Within r²SCAN, CsCl-type MgRh (Pm-3m) is found to have a crystal density of 7.17 g/cm^3, a decomposition energy ΔEd (compound minus competing phases) of -62 meV/atom, a cohesive energy Ec of 4.04 eV/atom and a density of states at the Fermi level of 0.45 per eV per atom.
Within r2SCAN+rVV10, CaGdMg2 (P4/mmm) is found to have a net magnetization of 0.00 Bohr magnetons per atom.
Within the study of a defect (r2SCAN, against HSE06's band edges, with one trapped carrier's self-interaction removed), interstitial Mg in M-YTaO4 (C2/c) is found to have an E_form (mid-gap Fermi level, growth conditions favoring the defect) of -0.01 eV and an interstitial E_f at EF = Eg/2 (elemental chemical potential) of -1.32 eV.
GaIr2O6 (P-421m) was studied in r²SCAN, where its heat of formation equals -1.22 eV/atom.
Cd2Sn2As3N (No. 5) was studied in r2SCAN+rVV10, where its elongation of the equilibrium morphology equals 1.05 and its degree of flatness of the equilibrium particle shape equals 1.032.
The (1 1 2) facet of Fe5Ni3 (No. 123) was studied in r²SCAN (remark: on (112), O next to Fe, H to Fe and Ni), where its ΔE‡_diss from H2O(g) (r²SCAN) equals 0.10 eV, its dissociation barrier of adsorbed H2O (r2SCAN) equals 0.70 eV and its TS energy for H2O bond scission calculated with the r2SCAN meta-GGA equals 0.1 eV.
Within r²SCAN, oxygen at an interstitial site (O_{i}) in Ti3Nb2B6 (No. 65) is found to have an O binding energy (one added atom) of 1.57 eV, an excess volume of the cell with one added O atom over the pristine cell of 8.8 Å³ and a ΔM_tot of the cell on adding one O atom of 0.00 Bohr magnetons.
Y4NiMn3O12 (No. 2) was studied in r2SCAN+U, where its largest site-resolved magnetic moment equals 3.34 Bohr magnetons, its spontaneous magnetization equals 0.68 T and its energy gain of the FM state over the most stable alternative spin configuration equals 9 meV per magnetic atom.
The (1 0 1) facet of ZrSn2 (No. 70) was studied in r²SCAN, where its workfunction equals 4.13 eV.
MnFe14Ge (Cmmm) was studied in r²SCAN, where its atomic volume equals 11.9 Å³ per atom.
Within HSE, La3Al5O12 (No. 230) is found to have a computed minimum direct energy gap of 5.20 eV.
The (2 0 1) facet of K2V3O8 (No. 100) was studied in r2SCAN+U, where its γ_surf equals 0.54 J/m2.
Nickel at an interstitial site (Ni_{i}) in Ag2CuPSe4 (No. 82) was studied in the study of a defect (r2SCAN, against HSE06's band edges), where its E_form (mid-gap Fermi level, growth conditions favoring the defect) equals 1.42 eV and its interstitial E_f at EF = Eg/2 (elemental chemical potential) equals 0.62 eV.
Within r2SCAN+rVV10, the (1 1 0) facet of Cu3NbTe2Se2 (No. 35) is found to have an electron affinity (semilocal DFT) of 3.40 eV and a semilocal IP of 4.48 eV.
BiGa8Ge3Br32 (C2/m) was studied in rev-vdW-DF2 (remark: the magnetic order is undecided), where its largest site-resolved magnetic moment equals 0.33 Bohr magnetons and its spontaneous magnetization equals 0.01 T.
Bi2NiO6 (No. 136) was studied in HSE, where its largest site-resolved magnetic moment equals 1.72 Bohr magnetons, its spontaneous magnetization equals 0.00 T and its energy gain of the FM state over the most stable alternative spin configuration equals -8 meV per magnetic atom.
Ca7SnTa12O38 (No. 1) (nonmagnetic calculation) was studied in r2SCANh, where its heat of formation equals -3.11 eV/atom.
Within QSGW with the vertex, MgGa2Te2Se2 (C2) is found to have a QP energy gap at the vertex-corrected QSGW level of 2.95 eV and an Eg^dir (QSGW + vertex) of 2.95 eV.
Within r²SCAN, Zr2Ru (No. 123) is found to have an elongation of the equilibrium morphology of 1, a degree of flatness of the equilibrium particle shape of 1.13, a dominant facet family's share of the equilibrium crystal shape (ECS) area of 41.3 %, a Wulff-averaged surface energy of 1.89 J/m2, a formation energy of a 5-nanometer particle of -0.168 eV/atom and an equilibrium crystal shape (ECS) sphericity Ψ of 0.94.
Within r2SCAN+rVV10, Cd2SnSiP4 (I-4) is found to have a crystal density of 4.46 g/cm^3, a decomposition energy ΔEd (compound minus competing phases) of 3 meV/atom and a cohesive energy Ec of 3.36 eV/atom.
Within the study of doping limits (r2SCAN+rVV10, against HSE06's band edges), LiYS2 (No. 166) is found to have an EF − EV at the p-type doping limit of 0.84 eV and an n-type doping limit below the conduction band minimum of -0.38 eV.
Within r²SCAN, Tl3NbO4 (No. 44) is found to have a heat of formation of -1.72 eV/atom.
Within G₀W₀@r2SCAN, Er2TeS2 (No. 71) (start: r²SCAN, carriers: holes) (remark: without spin-orbit coupling) is found to have a G0W0 hole effective mass along the lightest direction of 0.19 mₑ, a G0W0 hole effective mass along the heaviest direction of 1.93 mₑ, a DOS mass of holes mdh from G0W0 quasiparticle bands of 0.64 mₑ, an assured hole DOS mass mdh from single-shot GW of 0.60 mₑ, a G0W0 Fermi surface complexity factor for holes of 1.8 and an assured p-type complexity factor calculated with G0W0 of 1.8.
MnPt5In (No. 123) was studied in r²SCAN, where its heat of formation equals -0.41 eV/atom.